Computed values

At the hybrid DFT (HSE06) level, Zr_Hf–F_O in monoclinic HfO₂ (charge 0, spin 1/2, on the O site with 3 Hf at a mean 2.08 Å, about C1 symmetry, nucleus: O with 3 Hf at 2.12 to 2.25 Å and 1 Zr at 2.24 Å, 2.24 Å from the atom with the most spin) shows a smallest-magnitude principal value of the ¹⁷O hyperfine tensor of 5.82 MHz, an intermediate-magnitude principal value of the ¹⁷O hyperfine tensor of 8.27 MHz, a ¹⁷O HFC principal value Aii (greatest in magnitude) of -11.3 MHz and a core correction A1c to the ¹⁷O Fermi-contact hyperfine coupling of 2.93 MHz.